DFT results

With r2SCAN, we obtain for the (110) thorium titanate surface [C2/c] (O termination above O and ThTiO, from the bulk band edges) an ionization energy of 6.8 eV.

Calculations on the (101̄1) Ca₂MgO₃ surface [P3̄m1] (half a plane of Ca termination above O and Mg, from the bulk band edges) with r2SCAN yield an ionization energy of 3.8 eV.

Calculations on the (100) orthorhombic lanthanum gallium oxide surface (O termination above LaGaO, from the bulk band edges) with HSE06 yield an ionization energy of 7.3 eV.

Calculations on the (011̄2) Cs₂NaCrF₆ surface [R3̄m] (Cs termination above F, from the bulk band edges) with HSE06 yield an ionization energy of 6.1 eV.

With HSE06, we obtain for the (101̄2) CaZn₂As₂ surface [P3̄m1] (half a plane of Ca termination above Zn, from the bulk band edges) an ionization energy of 3.6 eV.

Calculations on the (101) surface of Ba2Zn3As2O2 [I4/mmm] (ending in ZnO over As, from the bulk band edges) with HSE06 yield an ionization energy of 4.5 eV.

With r2SCAN, we obtain for the (001) Sr₂LaTa₃O₁₁ surface [Immm] (Sr termination above 2 O, from the bulk band edges) an ionization energy of 6.7 eV.

Calculations on the (11-20) surface of Li2TaNbO6 [R3] (ending in O over O and O, from the bulk band edges) with HSE06 yield an ionization energy of 9.2 eV.

With r²SCAN+rVV10, we obtain for the (001) rubidium cadmium tribromide surface [Pnma] (Br termination above Rb, from the bulk band edges) an ionization energy of 6.5 eV.

Calculations on the (101̄2) YAgTe₂ surface [P3m1] (AgTe termination above Y, from the bulk band edges) with HSE06 yield an ionization energy of 5.4 eV.

Calculations on the (110) Cs₂LiVO₄ surface [Cmc2₁] (Cs termination above O and O, from the bulk band edges) with HSE06 yield an ionization energy of 5.7 eV.

Calculations on the (100) Ca₅Ga₆O₁₄ surface [Cmc2₁] (2 O termination above CaGa, from the bulk band edges) with r2SCAN yield an ionization energy of 5.8 eV.

With HSE06, we obtain for the (101) bismuth disulfide surface [P2₁] (S termination above Bi, from the bulk band edges) an ionization energy of 5.6 eV.

With HSE06, we obtain for the (001) surface of SrGa2As2 [P2/m] (ending in Ga over As, from the bulk band edges) an ionization energy of 3.9 eV.

With r²SCAN+rVV10, we obtain for the (001) TlAgTe surface [Pnma] (Tl termination above Te, from the bulk band edges) an ionization energy of 4.2 eV.

Calculations on the (101) BaSi2-type barium digermanide surface (2 Ge termination above Ba, from the bulk band edges) with HSE06 yield an ionization energy of 4.1 eV.